Computed values

rev-vdW-DF2 gives an ordered monolayer of the thiol C6H6S (R-SH → RS* + H*, R = phenyl, H* on a surface anion) on clean β-Ga2O3(010) slab (Γ = 2.91 molecules nm⁻², 2/cell) (remark: this kind of calculation missed its lab check) a monolayer thickness (from the uncoated surface's top atom to the molecules', not counting H) of 4.6 Å.

rev-vdW-DF2 gives an ordered monolayer of the carboxylic acid C8H8O2 (R-COOH → RCOO* + H*, R = benzyl, H* on a surface anion) on anatase-type TiO2 with a clean exposed (101) plane (Γ = 3.45 molecules nm⁻², 2/cell) (remark: this kind of calculation missed its lab check) a monolayer thickness (from the uncoated surface's top atom to the molecules', not counting H) of 5.8 Å.

rev-vdW-DF2 predicts that an ordered monolayer of the thiol C7H8S (R-SH → RS* + ½ H2, R = benzyl) on bare Cu(100) (3.94 molecules per nm², 2 per cell) (remark: this kind of calculation missed its lab check; without the metal adatoms that real thiolates bind) has a monolayer thickness (from the uncoated surface's top atom to the molecules', not counting H) of 6.2 Å.

rev-vdW-DF2 predicts that an ordered monolayer of the sulfonic acid C8H18O3S (R-SO3H → RSO3* + H*, R = octyl, H* on a surface anion) on bare tetragonal SrTiO3(001), SrO-ended (Γ = 3.3 molecules nm⁻², 1/cell) (remark: this kind of calculation missed its lab check) has a monolayer thickness (from the uncoated surface's top atom to the molecules', not counting H) of 9.4 Å.